{"compound": "SmZrO2N", "space_group": "Pmn2_1, #31", "method": "DFT (r2SCAN)", "remark": "4f moments left out", "net spin moment [Bohr magnetons per atom]": 0.00}
{"compound": "Mn2Pd6B", "space_group": "Fm-3m", "method": "DFT (r2SCAN)", "volume [Å³/atom]": 14.3}